First-principles data

r2SCAN predicts that Si$_{0.7}$B$_{0.3}$O$_{1.233}$N$_{0.411}$ glass (remark: a learned potential made the glass) has a zero-frequency dielectric constant of 4.47.

r2SCAN predicts that 64.8HfO$_{2}$·9.9Al$_{2}$O$_{3}$·19.8ZrO$_{2}$·5.5SiO$_{2}$ glass (remark: a learned potential made the glass) has a zero-frequency dielectric constant of 17.3.

r2SCAN predicts that Ge$_{50}$As$_{17}$Se$_{12}$S$_{21}$ glass (remark: a learned potential made the glass) has a zero-frequency dielectric constant of 18.0.

r2SCAN+rVV10 gives Si$_{64}$N$_{36}$ glass (ρ = 2.281 g/cm³) (remark: a learned potential made the glass) an elastic modulus of 132 GPa, an average coordination number of 3.54, an average bond distance of 2.013 Å, a formation energy per atom (E$_{form}$) of -0.488 eV atom⁻¹ and a P of -5.2 GPa.

r2SCAN+rVV10 gives Si$_{52}$N$_{48}$ glass (ρ = 2.501 g/cm³) (remark: a learned potential made the glass) an elastic modulus of 171 GPa, an average bond distance of 1.866 Å, a formation energy per atom (E$_{form}$) of -0.776 eV atom⁻¹ and a P of -5.5 GPa.

r2SCAN with HSE06's shift gives amorphous As35Ge24Se41 (remark: a learned potential made the glass) a n at 1550 nm of 3.129.

r2SCAN+rVV10 predicts that 77.5SiO$_{2}$·15.6La$_{2}$O$_{3}$·6.9ZnO glass (remark: a learned potential made the glass) has a material density of 3.661 g/cc, an elastic modulus of 66.1 GPa, a mean cation coordination number of 4.80, an average bond distance of 1.996 Å and a formation energy per atom (E$_{form}$) of -3.14 eV atom⁻¹.

a learned potential gives As$_{19}$Te$_{17.8}$Se$_{63.2}$ glass a mass density ρ$_{m}$ of 4.514 g/cc, an atom density of 31.29 atoms/nm³ and an average coordination number of 2.21.

r2SCAN with HSE06's shift predicts that 22Al$_{2}$O$_{3}$·41.5HfO$_{2}$·36.6ZrO$_{2}$ glass (remark: a learned potential made the glass) has a calculated Tauc optical gap of 5.38 eV and a n at 633 nm of 2.012.

r2SCAN+rVV10 gives Si$_{0.62}$B$_{0.38}$O$_{0.886}$N$_{0.616}$ glass (remark: a learned potential made the glass) a material density of 2.338 g/cc, an elastic modulus of 103 GPa, a mean cation coordination number of 3.55, an average bond distance of 1.595 Å and a formation energy per atom (E$_{form}$) of -1.96 eV atom⁻¹.

r2SCAN+rVV10 predicts that Si$_{72}$N$_{28}$ glass (ρ = 2.377 g/cm³) (remark: a learned potential made the glass) has an elastic modulus of 136 GPa, an average bond distance of 2.103 Å, a formation energy per atom (E$_{form}$) of -0.298 eV atom⁻¹ and a P of -3.3 GPa.

r2SCAN+rVV10 predicts that 49.5Al$_{2}$O$_{3}$·30.6Ta$_{2}$O$_{5}$·19.8SiO$_{2}$ glass (remark: a learned potential made the glass) has a material density of 5.024 g/cc, an elastic modulus of 113 GPa, a mean cation coordination number of 4.82, an average bond distance of 1.847 Å and a formation energy per atom (E$_{form}$) of -3.10 eV atom⁻¹.

r2SCAN with HSE06's shift predicts that Si$_{0.5}$Zr$_{0.5}$O$_{1.333}$N$_{0.444}$ glass (remark: a learned potential made the glass) has a calculated Tauc optical gap of 3.97 eV and a n at 633 nm of 2.016.

r2SCAN predicts that 61.3SiO$_{2}$·15.6Al$_{2}$O$_{3}$·23.1TiO$_{2}$ glass (remark: a learned potential made the glass) has a zero-frequency dielectric constant of 6.22.

r2SCAN gives Si$_{49}$Se$_{51}$ glass (remark: a learned potential made the glass) a zero-frequency dielectric constant of 7.90.

r2SCAN+rVV10 predicts that amorphous Si84Ba16 oxide (remark: a learned potential made the glass) has a material density of 2.898 g/cc, an elastic modulus of 56.1 GPa, a mean cation coordination number of 4.51, an average bond distance of 1.942 Å and a formation energy per atom (E$_{form}$) of -3.04 eV atom⁻¹.